Calculated properties

formula	symmetry	case	method	remark	distance between the Sc-N neighbours that the load stretches most (at 28% shear strain) [Å]	distance between the Sc-N neighbours that the load stretches most (at 31.5% shear strain) [Å]	distance between the Sc-N neighbours that the load stretches most (at 35% shear strain) [Å]
ScN	Fm-3m	in shear on (110) along [1-10], other stresses relaxed	r2SCAN meta-GGA	past the first instability in r2SCAN	2.714	2.785	2.856